| Crystal | Space group | Method | D(E) averaged from about 0.4 eV below to about 0.4 eV above E_F [states/eV per atom] |
|---|---|---|---|
| AlB2As3 | P-3m1, #164 | r2SCAN+rVV10 | 0.316 |